Calculated properties

At the r2SCAN+rVV10 and r2SCAN level, triclinic GaPTeSe3 [P1] (remark: signs depend on the cell's orientation) shows a piezoelectric modulus d21 of 9.2 pC/N, a piezoelectric modulus d22 of 7.3 pC/N, a piezoelectric modulus d23 of -10.2 pC/N, a piezoelectric modulus d24 of 0.2 pC/N, a piezoelectric modulus d25 of 5.7 pC/N and a piezoelectric modulus d26 of 5.0 pC/N.